Calculated properties

CsY18Au38 in Fmm2 / DFT (r2SCAN) / formation enthalpy: -0.85 eV atom⁻¹
CoNi2 in P-3m1, (01-11) face, slab: large / DFT (r2SCAN) / E_ads of H2O (r2SCAN): -0.43 eV / E_ads of NH3 (r2SCAN): -0.82 eV / ΔE_ad(H2O) − ΔE_ad(NH3) from DFT with r²SCAN: 0.39 eV
rubidium perrhenate in Pbcn, (010) face / DFT (r2SCAN) / VBM depth below vacuum: 7.79 eV
Na3MoO5 in P42/ncm / r2SCAN+U / theoretical density: 2.97 g/cm³ / energy above the convex hull of competing phases: 113 meV/atom
olivine-type Mg2SiS4 / r2SCAN+rVV10 / K_0: 62 GPa
NaW4Si9P15 in P-3m1 / r2SCAN+rVV10 / theoretical density: 4.30 g/cm³ / energy above the convex hull of competing phases: 34 meV/atom / E_coh: 4.81 eV atom⁻¹
NiCoRh4O8 in F-43m, (311) face / DFT (r2SCAN) (remark: may be polar) / γ_surf: 1.67 J/m²
Ag15Hg2Al15O32 in Cm / DFT (r2SCAN) / formation enthalpy: -2.04 eV atom⁻¹
vanadium dioxide(M1) in P21/c, (011) face, on: cation / r2SCAN+U / cation-site H2O adsorption energy: -0.84 eV / cation-site NH3 adsorption energy: -1.07 eV / adsorption energy difference (H2O minus NH3) at a metal or metalloid cation site: 0.23 eV
Mn2FeRh4Sn in Pmmn, (100) face / DFT (r2SCAN) / WF: 4.51 eV
HfFeP6 in C2/m / DFT (r2SCAN) / atomic volume: 17.2 Å^3/atom
YNiSn in Pnma / DFT (r2SCAN) / net spin moment: 0.00 μB/atom
Ag2SnTe2S in Cmc21 / r2SCAN+rVV10 / energy of the next band above the CBM at the same k-point, relative to the CBM: 0.87 eV / smallest separation ΔE_min to the next band for near-edge hole states: 0.10 eV / m_h* along the lightest direction: 0.88 m0 / maximum eigenvalue of the hole effective-mass tensor: 1.50 m0 / splitting between the spin-up and spin-down valence band maxima: 0.00 eV / splitting between the top two valence bands at the VBM: 0.29 eV
Rb2ZnSiSe4 in I-42m / r2SCAN+rVV10 / theoretical density: 4.43 g/cm³ / energy above the convex hull of competing phases: 24 meV/atom / E_coh: 3.40 eV atom⁻¹
delafossite copper indium oxide in R-3m / the study of doping limits (r2SCAN, against HSE06's band edges) / Fermi-level limit for hole doping, measured upward from the top of the valence band: -0.41 eV / n-type Fermi-level pinning position below the conduction band edge: -0.23 eV
Bi2SiO5 in Cmc21 / a fit to the RPA's screening (on r2SCAN's bands) / inverse range of the dielectric screening: 1.35 Å⁻¹